SiHCl$_3$* dissociation to SiHCl$_2$* + Cl* on the Ni/Si termination of NiSi(111), EtCp-precovered at 1.9 nm⁻², 1.54 nm² cell
functional: harmonic transition-state theory on RPBE//rev-vdW-DF2
remark: the layer rearranges into a higher form than its reference, and a lower one may exist
log10(k$_{rev}$/s⁻¹) at 300 °C, per site at unit coverages: -11.6
log10 of the unblocked reaction probability per gas-surface encounter at 300 °C (no blocking by the layer): -18.7

reaction Rh(acac)(cod)* → Rh(cyclo[CCH2CH2CHCHCH2CH2CH])(acac)* + H* on Rh(211), acac: acetylacetonate, cod: 1,5-cyclooctadiene
functional: harmonic transition-state theory on optB88-vdW//rev-vdW-DF2
remark: the same calculation in rev-vdW-DF2 missed its lab check on barriers; an adsorbate's ring lies on the surface, and has nearly left its metal
log10(k$_{rev}$/s⁻¹) at 300 °C, per site at unit coverages: 7.2

the reaction Si3H8* → SiH3SiHSiH3* + H* on Si-terminated C54-TiSi2(111) precovered with 5.9 I per nm², 1.36 nm² cell
functional: harmonic transition-state theory on rev-vdW-DF2
remark: this method missed its lab check on clean surfaces' barriers; the surface itself rearranges; the layer rearranges into a higher form than its reference, and a lower one may exist; the layer has a lower arrangement that the search missed
log10(k$_{rev}$/s⁻¹) at 300 °C, per site at unit coverages: 3.3

step SiH$_2$Cl$_2$* → SiH$_2$Cl* + Cl* on Si-precovered CsCl-type RuSi(110) (Ru/Si termination, 14.4 Si nm⁻²), 0.97 nm² cell
functional: harmonic transition-state theory on r²SCAN+rVV10//rev-vdW-DF2
remark: the same calculation in rev-vdW-DF2 missed its lab check on clean surfaces' barriers; the surface itself rearranges
log10(k$_{rev}$/s⁻¹) at 300 °C, per site at unit coverages: 0.1